Calculated properties

amorphous Al2O3 with a surface OH density of 7.2 nm⁻², surface Al atom (bonded to 4 O, and to O of the adsorbate; 1.2 Å below the adsorbate-free surface's top heavy atom) beside adsorbed atomic O, surface coverage 0.90 nm⁻²
functional: PBEsol ΔSCF on r2SCAN+rVV10 geometries
remark: one small patch, and a learned potential made the glass; the surface is metastable, as it has a lower form; its calibration, in a metal, may not carry over; at best metastable, as a reacted form is lower; a bond of the surface opens
core-level Al 2p3/2 binding energy (from the vacuum level of the adsorbate-free surface, calibrated to one measured line): 78.84 eV